crystal & space group & theory & result \\
\hline
hexagonal copper diselenide & P6$_3$/mmc & BLYP & density of electronic states g(E) within roughly 0.2 eV on either side of the Fermi level 0.583 states/eV per atom \\
tetragonal GeNb$_2$SiSb$_2$ & P$\bar{4}$m2 & optB86b-vdW & atomic volume 18.8 Å3/atom \\